Calculated properties

With r2SCAN+rVV10, we obtain for an inhibitor layer of butanethiol (bound by BuSH → C4H9S* + ½ H2) on pristine NiAl(110) (0.92 nm² surface unit cell, packing density 1.1 molecules/nm²) a mean length of the S-Ni bonds to the surface of 2.21 Å, a mean length of the S-Al bonds to the surface of 2.45 Å, a mean Bader charge of a molecule's largest adsorbed fragment of -0.81 e and a change in the cell's dipole moment from the uninhibited surface (positive if its positive end points outward) of 0.52 e Å.